DFT results

When the (010) surface of Cu2HfS3 (space group P21/m) (5.5 Å film) is calculated with HSE, the E_vac − E_CBM is 4.53 eV. When the (0001) RhBa3C3N3 surface (space group P63/m) (5.7 Å thin film) is calculated with HISS, the E_vac − E_CBM is 1.40 eV. We ran TASK on the (010) surface of HgZnS2 (space group Pmc21) (20.7 Å film) and found that its E_vac − E_CBM is 4.05 eV. We ran HSE on the (010) B2O3-II surface (6.9 Å thin film) and found that its E_vac − E_CBM is 0.76 eV. When the (010) Ga2InP2Sb surface (space group Imm2) (8.2 Å thin film) is calculated with HSEsol, the E_vac − E_CBM is 3.93 eV. When the (010) surface of GaAl4PAs4 (space group Cm) (8.0 Å film) is calculated with rSCAN, the E_vac − E_CBM is 4.17 eV. When the (0001) hexagonal Gd2O3 surface (space group P-3m1) (11.7 Å thin film) is calculated with r²SCAN, the E_vac − E_CBM is 1.98 eV. When Gd2O3 (Ia-3) is measured, the electron affinity is 2.5 eV. We ran HSE on the (11-20) GaSiO3 surface (space group P-31m) (9.4 Å thin film) and found that its E_vac − E_CBM is 3.43 eV. We ran HSE on the (100) surface of Pb4Se3Te (space group Imm2) (9.3 Å film) and found that its E_vac − E_CBM is 3.62 eV. When a freestanding sheet of HgCa2Br6 (space group C2/m) (4 monolayers) is calculated with HSE06+D3(BJ), the E_vac − E_CBM is 4.73 eV. We ran GGA-PBEsol on the (11-20) Ru2CaO6 surface (space group P-31m) (5.2 Å thin film) and found that its E_vac − E_CBM is 4.42 eV. When the (110) NaPoSe2 surface (space group I41/amd) (8.4 Å thin film) is calculated with GGA-PBEsol, the E_vac − E_CBM is 3.96 eV. When the (110) surface of SrSiAs2 (space group I-42d) (10.1 Å film) is calculated with PBEsol+D3(BJ), the E_vac − E_CBM is 2.98 eV. We ran r2SCAN+rVV10 on the (110) surface of Rb2KCoH6 (space group Fm-3m) (8.8 Å film) and found that its E_vac − E_CBM is 1.55 eV. When the (010) surface of Tl5Cl3Br2 (space group C2/m) (6.6 Å film) is calculated with vdW-DF2, the E_vac − E_CBM is 3.30 eV. When the (11-20) BiRbF6 surface (space group R-3) (11.7 Å thin film) is calculated with r²SCAN, the E_vac − E_CBM is 6.30 eV. When the (010) double perovskite ScSr2SbO6 surface (space group P21/c) (5.7 Å thin film) is calculated with r2SCAN+rVV10, the E_vac − E_CBM is 2.18 eV. When the (010) Ti2K2O5 surface (space group C2/m) (3.8 Å thin film) is calculated with HSE, the E_vac − E_CBM is 0.77 eV. We ran HSE on the (010) surface of In5N2AsSb2 (space group Cm) (6.0 Å film) and found that its E_vac − E_CBM is 4.22 eV. When the (001) MgGeN2 surface (space group P21/c) (8.3 Å thin film) is calculated with HSE, the E_vac − E_CBM is 3.35 eV. When the (010) GaCd2CuS4 surface (space group Cm) (9.7 Å thin film) is calculated with r2SCAN+D3(BJ)-ATM, the E_vac − E_CBM is 3.96 eV. When the (110) RbCl2F surface (space group P4/mmm) (14.0 Å thin film) is calculated with r2SCAN+rVV10, the E_vac − E_CBM is 3.67 eV. We ran r²SCAN on the (110) PdRb2F3Cl surface (space group Amm2) (7.1 Å thin film) and found that its E_vac − E_CBM is 2.91 eV. We ran r²SCAN on the (100) Ga2InAs2Sb surface (space group I-4m2) (6.3 Å thin film) and found that its E_vac − E_CBM is 4.58 eV. We ran HSE on the (11-20) surface of GaAl3BAs5 (space group R3m) (5.8 Å film) and found that its E_vac − E_CBM is 4.63 eV. When the (010) AlGa2B2P5 surface (space group Cm) (5.3 Å thin film) is calculated with HISS, the E_vac − E_CBM is 5.15 eV. We ran HISS on a freestanding sheet of ordered In0.375Ga0.625Se0.5S0.5 (space group Pm) (1-layer-thick film) (remark: doubtful) and found that its E_vac − E_CBM is 3.76 eV. When a freestanding sheet of Pb5S2I6 (space group C2/m) (3 monolayers) is calculated with rVV10, the E_vac − E_CBM is 4.20 eV. We ran HSEsol on the (100) surface of Ca2MoO5 (space group C2) (8.6 Å film) and found that its E_vac − E_CBM is 1.93 eV. We ran GGA-PBEsol on the (11-20) ordered In0.8Ga0.2As surface (space group R3m) (6.4 Å thin film) and found that its E_vac − E_CBM is 4.60 eV. We ran rev-vdW-DF2 on a (001) surface slab of GaBr2 (≈10 Å thick, Br → I substitution at the outermost Br sites) and found that its E_vac − E_CBM is 3.95 eV. We ran GGA-PBEsol on the (100) ordered Hg0.2Zn0.8Te surface (space group I-4m2) (6.5 Å thin film) and found that its E_vac − E_CBM is 3.77 eV.